Relaxed structures from a DFT study of perovskite SrTiO3; (110) film at -0.5% biaxial strain

They can include metastable forms, forms that only their symmetry keeps from distorting, and reference structures, such as a clean host or a free molecule. Many lattices were held, and may come from another functional. Learned potentials proposed many of the starting structures, and made any amorphous part.

A crystal, started in the perovskite structure (SrTiO3), relaxed in PBEsol while clamped as a (110) film:
{"group": "Cm", "cell": {"a": 7.778, "b": 7.747, "c": 5.478, "beta": 134.71}, "sites": [["O", "2a", 0.0336, 0, 0.5375], ["O", "2a", 0.4653, 0, 0.4759], ["O", "4b", 0.2493, 0.269, 0.5057], ["O", "4b", 0.2496, 0.2656, 0.006], ["Sr", "2a", 0, 0.5, 0.9983], ["Sr", "2a", 0.4995, 0.5, 0.9979], ["Ti", "4b", 0.4998, 0.2499, 0.4956]]}

A crystal, started in the perovskite structure (SrTiO3), relaxed in r2SCAN+rVV10 while clamped as a (110) film:
{"group": "Cm", "cell": {"a": 7.79, "b": 7.756, "c": 5.484, "beta": 134.75}, "sites": [["O", "2a", 0.028, 0, 0.5311], ["O", "2a", 0.4745, 0, 0.4774], ["O", "4b", 0.2514, 0.2634, 0.5044], ["O", "4b", 0.2514, 0.2635, 0.0044], ["Sr", "2a", 0.4978, 0, 0.0005], ["Sr", "2a", 0.4978, 0.5, 0.0005], ["Ti", "4b", 0.4959, 0.2502, 0.4985]]}
